{"compound": "C16H8Cl2N6NiO4", "space_group": "P-1", "method": "r²SCAN+rVV10", "exfoliation energy [meV/Å²]": 20.4, "exfoliation energy [meV/atom]": 33, "layer ionisation energy [eV]": 5.69, "layer electron affinity [eV]": 4.89, "layer net moment [μB per formula unit]": 2}
{"compound": "Br6 Ca2 Pb1", "space_group": "C2/m", "method": "r²SCAN+rVV10", "exfoliation energy [meV/Å²]": 10.2, "exfoliation energy [meV/atom]": 55, "layer ionisation energy [eV]": 7.33}